Computed values

With MACE-MPA-0 (machine-learned potential), we obtain for Ga2AlBi3 (I-4m2, #119) a cell volume per atom of 32.7 A^3/atom.

Calculations on Y10Ge3Si3 (P-62m) with PBE yield a unit-cell parameter a of 8.480 Å, a lattice constant c of 6.405 Å, a ρ of 4.958 g/cm³, a ⟨d<sub>NN</sub>⟩ of 2.954 Å, a shortest Ge–neighbor distance in the first coordination shell of 2.921 Å and a maximum distance from Ge to its first-shell neighbors of 3.672 Å.

Calculations on ZrGe2SiO8 (Cmmm) (-0.8% biaxial strain in the (001) plane) with revPBE yield a cell volume per atom of 10.3 A^3/atom.

Calculations on CoPd (P3m1) (+2% biaxial strain in the (11-20) plane, other dimensions held) with PBE yield a calculated E<sub>gap</sub> of 0.00 eV. When unstrained Pd0.5Co0.5 (alloy) is measured, the band gap is 0 eV (metallic, no gap).

Calculations on Li<sub>2</sub>TaSbO<sub>6</sub> (R3) (-1.2% biaxial strain in the (11-20) plane) with PBEsol yield a strain-induced change in total energy of 3.484 meV atom⁻¹ and a direction-averaged in-plane stress σ<sub>ip</sub> (positive for tension) of -4.108 GPa.

With GFN1-xTB (tight binding), we obtain for HfTi<sub>3</sub>O<sub>8</sub> (Immm) (+1% uniaxial strain along [010]) a strain-induced change in total energy of 0.714 meV atom⁻¹ and a uniaxial stress (tension positive) of 2.353 GPa.

With PBEsol, we obtain for Sn<sub>2</sub>GeSi<sub>3</sub>N<sub>8</sub> (Pm) (-2% biaxial strain in the (001) plane) a unit-cell parameter a of 7.871 Å, a unit-cell parameter b of 3.025 Å, a lattice constant c of 8.151 Å, a ρ of 4.884 g/cm³, a ⟨d<sub>NN</sub>⟩ of 1.784 Å and a shortest Ge–neighbor distance in the first coordination shell of 1.819 Å.

With HSE06, we obtain for V<sub>2</sub>GeO<sub>4</sub>F<sub>2</sub> (Pnma) (-1% biaxial strain in the (100) plane) a maximum spin magnetic moment on a single atom of 1.529 μ_B.

With PBEsol, we obtain for Cd<sub>6</sub>RuPtC<sub>2</sub> (P4/mmm) a magnetic moment of 0.10 Bohr magnetons per atom.

With MACE-MPA-0 (machine-learned potential), we obtain for PbZn<sub>2</sub>Se<sub>3</sub> (Immm) (remark: without LO-TO splitting) a top zone-centre optical mode of 149 cm⁻¹.

Calculations on ScBN<sub>2</sub> (Pmmn) (on the lattice of AlBN2) with rev-vdW-DF2 yield a ⟨d<sub>NN</sub>⟩ of 1.532 Å and a ⟨d<sub>NN</sub>⟩ (Sc site, 3-fold coordination) of 1.868 Å.

Calculations on SnSi<sub>3</sub>C<sub>2</sub>Ge<sub>2</sub> (P3m1) with MACE-MPA-0 (machine-learned potential) yield an elastic stiffness coefficient c<sub>44</sub> of 2.89 GPa.

Calculations on GeZrO<sub>4</sub> (P-4m2) with PBE (remark: doubtful) yield a harmonic mean of the directional hole effective masses of 1.557 mₑ.

Calculations on TiMoSeS (P3m1) (-1.5% uniaxial strain along [11-20]) with PBEsol yield a density of states within about 0.2 eV of the Fermi energy of 0.683 states/eV per atom, a mean Fermi velocity ⟨v<sub>F</sub>⟩ of 3.833 10⁵ m/s, a strain-induced change in total energy of 2.082 meV atom⁻¹ and a uniaxial stress (tension positive) of -2.830 GPa.

Calculations on NaTlGeF6 (F-43m) with PBEsol yield an enthalpy of formation of -2.47 eV per atom.

With LDA, we obtain for TiMoCSn (Pmm2) a cell volume per atom of 16.9 A^3/atom.